Simulation summary

When ScLa (P4/mmm, no. 123) ((001) biaxial strain, ε = +2%) is calculated with GGA-PBEsol, the lowest Γ-point phonon frequency excluding acoustic modes (imaginary reported as negative) is 160.8 1/cm.